- one Mo adatom on 0.25 ML O/Rh(111): RPBE (remark: not checked against measurements; a lower site may have been missed; the adatom is metastable, as it's lower once it enters or rearranges the surface; it may sink or react before it hops; the added element's arrangement is assumed) minimum activation energy for surface diffusion by hopping 0.257 eV, hopping diffusion barrier E_hop along the next-easiest direction after the easiest 0.257 eV
- a single Ir adatom on bare NiAl(110): rev-vdW-DF2 (remark: the same calculation in r2SCAN+rVV10 missed its lab check on barriers) minimum activation energy for surface diffusion by hopping 0.662 eV
- one Cu atom adsorbed on two Pd monolayers grown pseudomorphically on Mo(110): r²SCAN+rVV10 (remark: not checked against measurements; the adatom is partly embedded, or the surface buckles under it; probably depends on the cell's size; the added element's arrangement is assumed) minimum activation energy for surface diffusion by hopping 0.488 eV, activation barrier for atomic exchange between the adatom and the surface layer 0.815 eV
- isolated Mo adatom on Ta(110) with 25% Zr in the top layer: r²SCAN+rVV10 (remark: not checked against measurements; the slab's magnetism may be an artefact; the added element's arrangement is assumed) minimum activation energy for surface diffusion by hopping 1.360 eV
- Zn adatom on Zn(1 ML)/Cu(100), pseudomorphic: RPBE (remark: not checked against measurements; the added element's arrangement is assumed) minimum activation energy for surface diffusion by hopping 0.102 eV, activation barrier for atomic exchange between the adatom and the surface layer 0.045 eV
- one Mo atom adsorbed on two Rh monolayers grown pseudomorphically on Ru(0001): RPBE (remark: not checked against measurements; the added element's arrangement is assumed) minimum activation energy for surface diffusion by hopping 0.495 eV
- isolated Ru adatom on W(110) with 25% Mn in the top layer: r²SCAN+rVV10 (remark: not checked against measurements; the added element's arrangement is assumed) minimum activation energy for surface diffusion by hopping 1.048 eV
- isolated Rh adatom on clean β-Si₃N₄(0001): HSE06//r²SCAN+rVV10 (remark: the same calculation in r2SCAN+rVV10 missed its lab check on barriers; the surface is metastable, as it has a lower form) minimum activation energy for surface diffusion by hopping 1.936 eV
- single Hf adatom on the Co(0001) surface: RPBE (remark: the same calculation in r2SCAN+rVV10 missed its lab check on barriers) minimum activation energy for surface diffusion by hopping 0.195 eV
- a single Au adatom on bare α-quartz SiO2(0001), closed by siloxane bridges: rev-vdW-DF2 (remark: the same calculation in r2SCAN+rVV10 missed its lab check on barriers) minimum activation energy for surface diffusion by hopping 0.029 eV, hopping diffusion barrier E_hop along the next-easiest direction after the easiest 0.032 eV
- isolated Mn atom on H–Si(111) with one H bonded to every outermost Si atom: r²SCAN+rVV10 (remark: this method missed its lab check on barriers; the adatom is metastable, as it's lower once it enters or rearranges the surface; may depend on the cell and k-mesh) minimum activation energy for surface diffusion by hopping 0.252 eV
- single Zn adatom on unpassivated Ti-terminated TiN(111): RPBE (remark: the same calculation in r2SCAN+rVV10 missed its lab check on barriers; the slab's magnetism may be an artefact) minimum activation energy for surface diffusion by hopping 0.111 eV